Crystal & Symmetry & Functional & Formation energy from the elements [eV atom⁻¹] \\
\hline
OsSrRb$_{2}$O$_{6}$ & Fm$\bar{3}$m, cubic & DFT-r2SCAN & -1.82 \\
Au$_{2}$WNb$_{2}$ & I4/mmm, tetragonal & DFT-HSE06 & -0.13 \\
Ag$_{3}$Lu$_{2}$Ba & P4/mmm, tetragonal & vdW-DF2 & -0.32 \\
CaBa$_{2}$S$_{3}$ & Immm, orthorhombic & MACE-MPA-0 (machine-learned potential) & -2.05 \\